{"formula": "BSb", "sg": "P-6m2", "xc": "rev-vdW-DF2", "bulk modulus [GPa]": 48}